{"compound": "Dy1 Os2", "space_group": "P63/mmc", "system": "(10-10)-oriented surface, Dy2Os termination above 2 Os", "method": "DFT-r2SCAN", "surface energy [J/m²]": 2.28}
{"compound": "La2 N1 Sb1", "space_group": "P4/nmm", "system": "(100)-oriented surface, La2 N1 Sb1 termination above La2 N1 Sb1", "method": "r²SCAN+rVV10", "surface energy [J/m²]": 1.00}
{"compound": "hollandite KV4O8", "system": "(001)-oriented surface, KV4O8 termination above KV4O8", "method": "DFT-r2SCAN", "surface energy [J/m²]": 1.11}
{"compound": "ScFe6Ge4", "space_group": "R-3m", "system": "(0001) surface, ending in half a plane of ScGe2 over 3 Fe", "method": "DFT-r2SCAN", "surface energy [J/m²]": 1.57}
{"compound": "F1 Tl1", "space_group": "Pbcm", "system": "(201)-oriented surface, Tl termination above F", "method": "r²SCAN+rVV10", "surface energy [J/m²]": 0.37}
{"compound": "MgAu2Ga", "space_group": "P63/mmc", "system": "(10-12) surface, ending in half a plane of Au over MgAu", "method": "DFT-r2SCAN", "surface energy [J/m²]": 0.99}
{"compound": "K2SnCl4·H2O", "space_group": "Pnma", "system": "(011)-oriented surface, K termination above ClH", "method": "DFT-r2SCAN", "surface energy [J/m²]": 0.14}
{"compound": "O4 Rh1 V1", "space_group": "Cmcm", "system": "(112)-oriented surface, half a layer of O termination above half a layer of O and O", "method": "DFT-r2SCAN", "surface energy [J/m²]": 1.27}
{"compound": "alpha-CaAlF5", "space_group": "C2/c", "system": "(11-2) surface, ending in F over F and F", "method": "DFT-r2SCAN", "surface energy [J/m²]": 0.51}
{"compound": "In1 Se1 Te2", "space_group": "P21/m", "system": "(10-1)-oriented surface, TeSe termination above Te", "method": "r²SCAN+rVV10", "surface energy [J/m²]": 0.31}
{"compound": "pyroxene CaZnGe2O6", "system": "(110)-oriented surface, GeO2 termination above O", "method": "DFT-r2SCAN", "surface energy [J/m²]": 0.91}
{"compound": "AuCu3-type ThIn3", "system": "(111)-oriented surface, ThIn3 termination above ThIn3", "method": "DFT-r2SCAN", "surface energy [J/m²]": 0.83}
{"compound": "Ni1 P4 Si3", "space_group": "I-42m", "system": "(102)-oriented surface, Ni1 P4 Si3 termination above Ni1 P4 Si3", "method": "DFT-r2SCAN", "surface energy [J/m²]": 0.88}
{"compound": "Fe(SeO3)F", "space_group": "P21/c", "system": "(100) surface, ending in O over FeO", "method": "r²SCAN+U", "surface energy [J/m²]": 0.76}
{"compound": "Y3Ge7", "space_group": "Cmmm", "system": "(110) surface, ending in half a plane of Ge over Ge and Ge", "method": "DFT-r2SCAN", "surface energy [J/m²]": 0.86}
{"compound": "Ga3 La2 Ru2", "space_group": "P-1", "system": "(011)-oriented surface, LaGa termination above Ru", "method": "DFT-r2SCAN", "surface energy [J/m²]": 1.17}
{"compound": "Eu1 Ge1 Li2 S4", "space_group": "I-42m", "system": "(101)-oriented surface, half a layer of Eu termination above S", "method": "DFT-r2SCAN", "surface energy [J/m²]": 0.61}
{"compound": "Bi3ScS6", "space_group": "R-3", "system": "(21-34) surface, ending in Bi2S3 over S", "method": "r²SCAN+rVV10", "surface energy [J/m²]": 0.48}
{"compound": "ordered Ba0.5Sr0.5TiO3", "space_group": "P4/mmm", "system": "(101)-oriented surface, half a layer of BaO termination above TiO2", "method": "DFT-r2SCAN", "surface energy [J/m²]": 1.15}
{"compound": "C1 Ca1 Ge1 Ru2", "space_group": "Cmcm", "system": "(112)-oriented surface, Ru termination above Ge", "method": "DFT-r2SCAN", "surface energy [J/m²]": 1.36}
{"compound": "cementite-type Cr3C", "system": "(100)-oriented surface, Cr termination above C", "method": "DFT-r2SCAN", "surface energy [J/m²]": 3.11}
{"compound": "Bi1 Li1 Sr1", "space_group": "Pnma", "system": "(100)-oriented surface, half a layer of Sr termination above Li, Bi, Bi, Li, 2 Sr and Li", "method": "r²SCAN+rVV10", "surface energy [J/m²]": 0.79}
{"compound": "B1 Be2 F1 O3", "space_group": "R-3c", "system": "(0001)-oriented surface, half a layer of F termination above Be", "method": "DFT-r2SCAN", "surface energy [J/m²]": 0.70}
{"compound": "CuMnCrO4", "space_group": "Imma", "system": "(011) surface, ending in half a plane of Mn over Cu", "method": "DFT-r2SCAN", "surface energy [J/m²]": 1.37}